## Zn2SnGeN4 in I-4, #82
WC results
V/N: 12.3 Å³/atom

## Sr2CdSb2 in Cmc2_1, #36, uniaxial [001] strain of -0.5%
DFT-PBEsol results
remark: without LO-TO splitting
highest Γ-point phonon frequency: 155 cm-1